DFT results

1. ordered Mg0.4Cd0.6Se (I-4m2): HSE06 calculated direct gap E_g,dir 2.235 eV
2. SrK2SiS3Se (P1): r2SCAN average volume per atom 26.7 Å^3/atom
3. Lu2H2ClI3 (P3m1): PET-OMat-S+D3(BJ) (machine-learned potential) elastic stiffness coefficient c44 7.18 GPa, Poisson's ratio (Voigt–Reuss–Hill average) 0.252
4. NbMo2 (Cmme): PET-OMat-S (machine-learned potential) E_form -0.03 eV/atom